DFT results

compound & symmetry & system & theory & result \\
\hline
MgBeO2 (magnesium beryllium oxide) & Pna2_1 & aluminum replacing magnesium & DFT-HSE06 & trap level E_t − E_v (+/0) 6.43 eV; trap depth E_c − E_t (+/0) 0.12 eV \\
NaMn2H2Si3BO11 & P-1 & (001) surface, ending in H (out of NaH) over O, B, O, HO, O, O, Na (out of NaH), Si, Si and O & r²SCAN+U & local magnetic moment of the topmost Mn atoms 4.24 μB \\